With hybrid DFT (HSE06), we obtain for Hf2ZrSe5Te in P3m1, #156 (remark: doubtful: it includes the strain energy of another functional's geometry) an energy of formation of -1.45 eV/atom. With PET-OMat-S (machine-learned potential), we obtain for Cd3SnZnSe5 in R3m, #160 an energy of formation of -0.44 eV/atom. With r²SCAN+rVV10, we obtain for BaPb5 in P6/mmm (remark: doubtful: it includes the strain energy of another functional's geometry) an energy of formation of -0.33 eV/atom. Calculations on NbCo3Al2 in P4/mmm, #123 with TM (remark: doubtful: it includes the strain energy of another functional's geometry) yield an energy of formation of -0.45 eV/atom. With TM, we obtain for Ca2SiO4 in P2_1/m, #11 (remark: doubtful: it includes the strain energy of another functional's geometry) an energy of formation of -3.10 eV/atom. Experimentally, Ca2SiO4 (β (larnite), P21/c) has a formation enthalpy of -2304.8 kJ/mol (298 K). Calculations on TiFe2In in P4/mmm, #123 with r²SCAN+rVV10 (remark: doubtful) yield an energy of formation of -0.04 eV/atom. With DFT-PBEsol, we obtain for CrMn2Pd in Fm-3m (remark: doubtful) an energy of formation of 0.12 eV/atom. With PET-OMat-S (machine-learned potential), we obtain for Cs2FeSe2 in Ibam an energy of formation of -0.80 eV/atom. Calculations on CsSnI2Br in Pmmm, #47 with DFT-PBEsol yield an energy of formation of -1.17 eV/atom. Calculations on RhAlCu2 in Pmm2, #25 with WC yield an energy of formation of -0.27 eV/atom. Calculations on Ag2ZnO4 in I4_1/a, #88 with DFT (r2SCAN) (remark: doubtful) yield an energy of formation of -0.49 eV/atom. With DFT (r2SCAN), we obtain for Cs2NaSbClF5 in I4mm an energy of formation of -2.62 eV/atom.